Na2CePaTe4 in P2/m
functional: r²SCAN+rVV10
shortest Pa–Te distance: 3.14 angstrom
shortest Ce–Te distance: 3.19 angstrom
shortest Na–Te distance: 3.20 angstrom

C3MgZr4 in R-3m, no. 166
functional: r²SCAN
ε2 at 0.5 eV excluding the intraband (Drude) term: 34
ε2 at 0.75 eV excluding the intraband (Drude) term: 31
ε2 at 1 eV excluding the intraband (Drude) term: 34
ε2 at 1.25 eV excluding the intraband (Drude) term: 22
ε2 at 1.5 eV excluding the intraband (Drude) term: 20
ε2 at 2 eV excluding the intraband (Drude) term: 17

Na3Ag2IrO6 in C2/m
functional: r²SCAN
computed band gap: 0.00 eV

In3LaNi2 in P6/mmm, no. 191
functional: r²SCAN
indium 5s occupation number per atom: 1.0
band center ε_5s − EF of occupied In states: -6.39 eV
indium 5p occupation number per atom: 2.3
band center ε_5p − EF of occupied In states: -3.24 eV

AcGaO5Ti in C2/c, no. 15
functional: HSE06
computed band gap: 4.48 eV

As3Y5 in P63/mcm, no. 193
functional: r²SCAN
computed band gap: 0.00 eV

BaCaZnSe3 in Cmcm
functional: r²SCAN + spin-orbit coupling
r2SCAN gap with SOC: 2.12 eV

AsBCaF10 in Pnma, no. 62
functional: r²SCAN
fluorine 2p occupation number per atom: 5.6
centroid of the occupied F 2p PDOS (E_VBM = 0): -2.07 eV

C2H10MgN8O4 in P21/c
functional: r²SCAN+rVV10 shifted to the HSE06 gap
energy at which direct absorption first reaches 1 per micrometre: 6.74 eV
computed absorption onset relative to the band gap: 0.04 eV
energy at which direct absorption first reaches 10 per micrometre: 6.95 eV
589 nm absorption coefficient due to k-conserving transitions: 0.00 per μm
photovoltaic efficiency limit of a 0.5 μm film from direct optical transitions: 0.0 %

LaPdS3Sc in P21/m, no. 11
functional: r²SCAN
shortest Pd–S distance: 2.44 angstrom
shortest Sc–S distance: 2.54 angstrom
shortest La–S distance: 2.90 angstrom

MgPt6Ru in C2/m, no. 12
functional: r²SCAN
magnitude of the Ru spin magnetic moment with spin-orbit coupling: 1.49 Bohr magnetons
magnitude of the Pt spin magnetic moment with spin-orbit coupling: 0.14 Bohr magnetons
net spin moment with SOC: 2.31 μB per formula unit

Ba2Na3NpS6 in C2/m, no. 12
functional: r²SCAN+rVV10
V/N: 26.3 Å3/atom

Cu3SSe in P63mc, no. 186
functional: r²SCAN
ε2 at 3 eV excluding the intraband (Drude) term: 4.6
ε2 at 5 eV excluding the intraband (Drude) term: 6.6

AgF6Li2Pd in P1, no. 1
functional: r²SCAN
energy separation to the next valence band of the same spin: 0.16 eV

Cs2GdI6Li in Fm-3m, no. 225
functional: r²SCAN+rVV10
volume magnetization μ0M: 0.19 T

BGd3O9W in P63, no. 173
functional: r²SCAN
B/G: 2.15
longitudinal wave speed cL: 5.27 km/s
vt: 2.82 km/s
average acoustic velocity: 3.15 km/s
Debye temperature: 407 K
minimum phonon thermal conductivity: 1.1 W/mK